Computed values

## first intermediate in the aqueous cleavage of the Si-N bond of SiCl(OH)2-NHSiH3 (a cluster model of nitride with leftover Cl) by HO2⁻ (keeping its O-O bond), 3 further explicit waters, etchant at 1 mol/L, associative path; at this point: adduct
B3LYP-D4/C-PCM results
Si-N distance (bond to the leaving group): 1.710 Å

## the first intermediate in the aqueous cleavage of the Si-N bond of SiF3-NHSiH3 (a cluster model of silicon nitride) by H3PO4, 4 further explicit waters, etchant at 1 mol/L, associative path; at this point: adduct
B3LYP-D4/C-PCM results
Si-N distance (bond to the leaving group): 1.705 Å
Si-O distance (new bond): 1.818 Å
angle between the new bond and the bond to the leaving group: 88 degrees

## third transition state of OH⁻ attack on the silicon nitride model cluster SiF3-NHSi(NH2)3 in aqueous solution (Si–N cleavage pathway), 3 further explicit waters, etchant at 1 mol/L, associative path; at this point: H transfer
B3LYP-D4/C-PCM results
Si-N distance (bond to the leaving group): 2.033 Å
magnitude of the imaginary frequency: 654 cm-1

## fourth intermediate in the aqueous cleavage of the Si-N bond of SiF2-NH in the ring SiF2NH(SiH2NH)2 (a cluster model of silicon nitride) by water (helped by H3PO4), 3 further explicit waters, etchant at 1 mol/L, associative path; at this point: adduct
B3LYP-D4/C-PCM results
Si-N distance (bond to the leaving group): 1.960 Å